Computed values

formula	symmetry	case	method	remark	result
ScMgSe2	P-3m1, no. 164	-	DFT-HSE06	-	density of states N(E) averaged over approximately EF ± 0.4 eV 0.280 states/eV per atom
FeRhAs2	Pmn21	-	DFT-PBEsol	-	density of states N(E) averaged over approximately EF ± 0.4 eV 0.542 states/eV per atom
InCuPdTi	F-43m, no. 216	-	DFT-r2SCAN	-	density of states N(E) averaged over approximately EF ± 0.2 eV 0.487 states/eV per atom; mean Fermi speed 3.563 10⁵ m/s
In4ScY3	-	(110)-cut slab, approximately 10 Å thick, with Al on the outermost In sites	DFT-HSE06	-	electron work function 3.53 eV
Pt7Mo	I4/mmm, no. 139	neutral Pt antisite on the Mo site (Pt_Mo), simulation box of 40 atoms	DFT-HSE06	-	density of states N(E) averaged over approximately EF ± 0.4 eV 0.810 states/eV per atom
Mg5Rh6Bi	C2/m	neutral Mg vacancy (site 2 of 3), 36-atom cell	DFT (LDA)	-	density of states N(E) averaged over approximately EF ± 0.4 eV 0.528 states/eV per atom
Al3Ta2	-	(100)-cut slab, approximately 9 Å thick, with Ge on the outermost Al sites	DFT-HSE06	-	calculated band gap 0.00 eV
SnCu2Au2	I4mm, no. 107	substitutional Cd impurity at the Au site (Cd_Au) (10-fold site), substitution level 1/10	DFT-HSE06	-	density of states N(E) averaged over approximately EF ± 0.4 eV 0.244 states/eV per atom
PdCa4O6	R-3c, no. 167	substitutional S impurity at the O site (S_O), substitution level 1/24	HISS	-	calculated largest spacing between adjacent energy levels near the Fermi level 3.946 eV; calculated electronic gap between occupied and empty levels 3.946 eV
(110)-oriented Ru4VHf5 surface	P4/mmm, no. 123	9.1 Å thick film	HISS	-	density of states N(E) averaged over approximately EF ± 0.2 eV 0.317 states/eV per atom; spin polarization ratio near the Fermi energy 0.62 %; largest local spin magnetic moment μ_spin 2.800 Bohr magnetons
Cd4BeSeS4	P1, no. 1	-	DFT-HSE06	doubtful: it includes the strain energy of another functional's geometry	ΔE_mix vs. I-4 BeCd4Se5 and I-4 BeCd4S5 2.479 meV/atom
CrMoNb6	I4/mmm, no. 139	-	SevenNet-0 (machine-learned potential)	without LO-TO splitting	highest phonon wavenumber at q = 0 (without LO–TO splitting) 182 1/cm